First-principles data

a-InGaZnO4 at a low density of 5.53 g/cm³, O atom (neighbours In at 2.08 Å (which has 6 O), In at 2.12 Å (5 O), In at 2.22 Å (6 O)), defect-free, quenched sample 5, 1 eV broadening, energy scale calibrated to ZnO's measured peak
functional: LAK with a full core hole on r2SCAN geometries
remark: such values missed their lab check; a learned potential made the glass
O K-edge absorption onset at a cross section of 0.25 Mb: 531.12 eV
absorption-weighted mean photon energy ⟨E⟩ at the O K edge from 528 to 548 eV: 538.18 eV
position of the 1st of 3 absorption peaks at the O K edge: 532.8 eV
O K-edge XAS peak position (peak 2 of 3): 540.7 eV
position of the 3rd of 3 oxygen K-edge X-ray absorption peaks: 544.3 eV